1. 4H-SiC, vacant C site, 4H polytype, charge -1, spin 1/2, on the quasi-cubic site of C, about Cs symmetry, nucleus: C with 4 Si at 1.86 to 1.89 Å, 1.88 Å from the atom with the most spin, mean of 2 alike: PBEsol on HSE06 geometries carbon-13 contact hyperfine coupling 5.55 MHz, axial component b of the carbon-13 hyperfine tensor (A∥ = a + 2b) 1.75 MHz, site spin magnetisation (Voronoi-cell integration) 0.017 electrons
2. complexation equilibrium [Zn(H$_2$O)$_6$]²⁺ + C$_3$H$_6$NO$_2$⁻ ⇌ [Zn(C$_3$H$_6$NO$_2$)(H$_2$O)$_4$]⁺ + 2 H$_2$O in water, ligand, in any protonation state: β-alaninate: PBE0-D3(BJ)/SMD//B3LYP-D4 with 12 explicit outer waters (remark: the same calculation in ωB97M-V/SMD missed its lab check; the method's mean absolute error on like measurements is 2.2 log units) log10 of the stability constant at 25 °C 7.0
3. an isolated pair of neutral Ne and Os atoms, lowest electronic state found, the interaction energy over the bare nuclei's repulsion: scalar-relativistic r²SCAN (remark: not checked against measurements; lacks spin-orbit coupling, which matters here) ratio of the interatomic potential to the unscreened nuclear Coulomb repulsion at 2.6 Å 2.61e-05, ratio of the interatomic potential to the unscreened nuclear Coulomb repulsion at 2.8 Å 1.09e-05, ratio of the interatomic potential to the unscreened nuclear Coulomb repulsion at 3 Å 2.79e-06
4. vacancy-compensated Ba-doped Pca2₁ Hf$_{0.5}$Zr$_{0.5}$O$_2$, Ba on 3.12% of cation sites and vacancies on 1.56% of O sites, (001) film with ε$_{xx}$ = ε$_{yy}$ = -2% in the film plane, one quasirandom Zr$_{16}$Hf$_{15}$BaO$_{63}$ supercell, monodomain, index 1 for the long axis, index 3 for the polarization direction relative to fluorite: DFT-r2SCAN (remark: not checked against measurements) elastic stiffness constant C$_{44}$ 92 GPa, elastic stiffness constant C$_{55}$ 93 GPa, elastic stiffness constant C$_{66}$ 133 GPa
5. Mo((CH3)3CN) adsorbed on Mo(111): rev-vdW-DF2 q$_{Bader}$(ads) -0.72 e, adsorbate-induced work function change, one adsorbate per 1.2 nm² -0.51 eV, highest adsorbate normal-mode frequency (harmonic approximation) 3001 cm⁻¹
6. interstitial Al in amorphous La$_2$Si$_2$O$_7$, +1 charge state, Fermi level at the middle of the gap, averaged over supercells using the most stable site in each: r²SCAN+rVV10 on r²SCAN geometries (remark: not checked against measurements; a learned potential made the glass) solution energy with bulk aluminum as the reference state -0.89 eV, E$_{sol}$ (ref. free Al atom) -4.63 eV
7. α-cristobalite SiO$_2$(101) at a single-silanol coverage of 4.9 groups/nm², etch step (*CH2)2(*O)SiF + HCl(g) → (*CH2)2SiClF + *OH (HCl breaking the Si-O back bond; CH2 in place of two of the site's O neighbours), periodic slab with a lateral area of 1.63 nm²: HSE06-D3(BJ)//r²SCAN+rVV10 with a ωB97M-V cluster correction (remark: not checked against measurements) adsorption energy ΔE$_{ads}$ of the unreacted species (more negative = more strongly bound) -0.50 eV, reaction energy ΔE$_r$ (product relative to isolated reactants) 0.45 eV
8. amorphous oxide of In and Zn in the atomic ratio 1:3, Zn atom (bonded to 5 O; 1.97 Å from the defect) at an O vacancy holding one H (charge +1; as H on metal; the missing O was bonded to 1 In and 3 Zn; nearest metals In at 1.9 Å, Zn at 2.0 Å, Zn at 2.0 Å, Zn at 2.3 Å and Zn at 3.4 Å): DFT-r2SCAN (remark: not checked against measurements; a learned potential made the glass; includes a lasting rearrangement of the glass; without the cell's charged background, about 0.2 eV higher per unit of positive charge; with the core hole its sign may differ) Zn 1s binding energy shift without final-state effects, relative to the Zn average in the defect-free film 0.36 eV, initial-state ΔBE(Zn 1s) vs. the same atom without the defect 0.35 eV
9. clean alpha-Al$_2$O$_3$ (0001), ordered monolayer of the thiol C8H18S (R-SH → RS* + H*, R = octyl, H* on a surface anion), areal density 5.11 nm⁻², 1-molecule supercell: BEEF-vdW on rev-vdW-DF2 geometries (remark: not checked against measurements) SAM formation energy per molecule vs the unfunctionalized surface and gas-phase precursor (negative if exothermic) -1.61 eV
10. RhSi (space group Pnma), off-center N on Si's site: RPBE + defect scattering theory (remark: not checked against measurements; only the initial slope, as a whole at.% may add far less) isotropic average of the dilute-limit defect resistivity per at.% 190 μΩ cm per at.%
11. formation of cyclo[C(CHCH$_3$)CHCHCHCH]* and OH* from adsorbed ethylcyclopentadienyl and O* on Ru(0001): rev-vdW-DF2 C-H bond length in the transition state (breaking bond) 1.41 Å, H-O separation at the saddle point for the nascent bond 1.35 Å, magnitude of the imaginary vibrational wavenumber at the saddle point, slab kept rigid 1411 cm⁻¹, net Bader charge of the adsorbate at the transition state -1.06 e, change in forward activation energy on including zero-point energy -0.13 eV
12. Cl-terminated Si(100)-(2×1) (one Cl per dimer atom), surface Cl atom (bonded to Al of the adsorbate; 2.5 Å above the adsorbate-free surface's top heavy atom) beside reacted AlMe2(OiPr) (split into C4H10AlClO (with Cl from the slab, with no bond to the surface) and CH3 (on Si)), 0.85 nm⁻² coverage: HSE06 ΔSCF on r²SCAN+rVV10 geometries (remark: its lab check passed, but had no case like this; other products may be lower) BE(Cl 2p3/2) relative to E$_{vac}$ of the surface prior to adsorption (single-line experimental calibration) 204.35 eV
13. the reaction Rh(PF3)3* → Rh(PF3)2* + PF3* on Al/Rh-terminated RhAl(110): r²SCAN+rVV10//rev-vdW-DF2 (remark: the same calculation in rev-vdW-DF2 missed its lab check) E$_a$ from the adsorbed reactant 0.67 eV
14. amorphous In-Ga-Zn-O (In:Ga:Zn = 2:2:1), Ga atom (neighbours O at 1.83, 1.86, 1.91, 1.94 and 2.19 Å; nearest metal Ga at 2.86 Å), defect-free, melt-quenched sample 4: DFT-r2SCAN (remark: not checked against measurements; a learned potential made the glass) Ga 1s binding energy shift without final-state effects, relative to the Ga average in the defect-free film -0.18 eV
15. am-InGaZnO$_4$, O vacancy (charge +1; the missing O was bonded to 1 Ga and 3 Zn; nearest metals Ga at 1.6 Å, Zn at 2.0 Å, Zn at 2.7 Å, Zn at 2.8 Å and Ga at 3.6 Å): LAK on r²SCAN geometries (remark: not checked against measurements; a learned potential made the glass; this form is never the stable one in HSE06) standard deviation of the full EPR spectrum due to In, Ga and H hyperfine splittings 82.3 mT, square root of the second central moment of the full EPR spectrum due to In, Ga and H hyperfine interactions without the nucleus contributing most 2.9 mT, spin delocalization (participation ratio, fraction of the ~170-atom cell) 0.036
16. clean Si0.75Ge0.25(001)-2×1, band of the antisymmetric Si-H stretch of SiH3 bonded to Si (one mode per cell) at the reacting site after the step SiH4(g) → SiH3* + H* (at the two atoms of one dimer (bare Si and bare Si)), lateral cell size 2.4 nm²: r²SCAN+rVV10 (remark: the product may have lower forms) bond length averaged over the stretching bonds 1.485 Å, longitudinal Cartesian force constant between the bonded atoms 16.7 eV/Å²
17. SiH$_4$ on bare θ-TaN(0001) with an Ta outermost layer, molecular adsorbate, areal density 1.12 nm⁻²: rev-vdW-DF2 (remark: the surface is metastable, as it has a lower form; at best metastable, as a reacted form is lower in r2SCAN+rVV10) min. d(Si–Ta), adsorbate Si to surface Ta 2.57 Å
18. COH on (010)-oriented NiSi with a mixed Ni/Si terminating layer (crystal axes chosen so that b < a < c): rev-vdW-DF2 (remark: this method missed its lab check) E$_{form}$ (ref. CH$_4$(g), H$_2$O(g), H$_2$(g)) 1.79 eV
19. Mg-substituted wurtzite ZnO (33.3% cation-site substitution), (0001) epitaxial film, biaxial strain of -2%, alloy modelled by one Zn$_{32}$Mg$_{16}$O$_{48}$ SQS, spatially uniform P reversal passing through hexagonal BN-like layers: r²SCAN+rVV10 (remark: not checked against measurements) energy barrier to polarisation reversal, ΔE$_b$ 325.1 meV per formula unit, ΔE between final and initial polarization states, E$_{final}$ − E$_{initial}$, with dopants kept on their original sites -0.1 meV per formula unit
20. zero-bias MIM junction of FE Hf$_{0.5}$Zr$_{0.5}$O$_2$(001) (Pca2_1) with Mo(110) on both sides, 8 cation planes thick, ordered alloy, bcc Mo strained to fit the film, abrupt single-domain model, polarization counted from cubic fluorite, polarized from bottom to top, with one O vacancy between cation planes 2 and 3 from the bottom, on a site that is threefold in the bulk, one per 79 Å², neutral cell, planes counted from the interface that the polarization points away from: r²SCAN+rVV10 (remark: not checked against measurements) Bader charge averaged over the cations in cation plane 1 2.37 e, Bader charge averaged over the cations in cation plane 2 2.66 e, Bader charge averaged over the cations in cation plane 3 2.66 e, Bader charge averaged over the cations in cation plane 4 2.67 e, Bader charge averaged over the cations in cation plane 5 2.67 e, Bader charge averaged over the cations in cation plane 6 2.67 e
21. gas-phase dissociation Si(iBu)Cl2 → Si(iBu)Cl + Cl: r²SCAN-D4//ωB97X-D3(BJ) (remark: not checked against measurements) bond dissociation energy at 0 K 3.72 eV
22. transition state of the gas-phase reaction Hf(CH3O)3Cp + SiH(NH2)3 → HfH(CH3O)3 + Si(NH2)3(cyclo[CHCHCHCHCH]), singlet path; second reactant: a molecular model of a hydride on nitride; surface modeled: silicon nitride: ωB97X-D3(BJ) (remark: another of the model's groups binds in the highest saddle, which may lie too low) length of the breaking Hf–C bond 2.76 Å, breaking-bond Hf-C MBO 0.32, length of the breaking Si–H bond 1.61 Å, breaking-bond Si-H MBO 0.56, bond-forming Hf···H distance 2.05 Å, BO_Mayer(Hf–H) of the forming bond 0.39
23. the gas-phase dissociative ionization e⁻ + TaCl3(OH) → TaCl3 + OH⁺ + 2 e⁻: B2GP-PLYP-D3(BJ)//ωB97X-D3(BJ) (remark: not checked against measurements; a ground state's spin is unsure) thermochemical threshold E$_{th}$(0 K) 17.85 eV
24. *AlH(CH$_3$)$_2$Cl + *TaCl$_4$ → *Ta(CH$_3$)Cl$_4$ + *AlH(CH$_3$)Cl on Al-terminated Al$_3$Ta(110): rev-vdW-DF2 (remark: this method puts whole depositions too far uphill; the program warned about an electronic state) reaction energy for separately adsorbed reactants and products 0.48 eV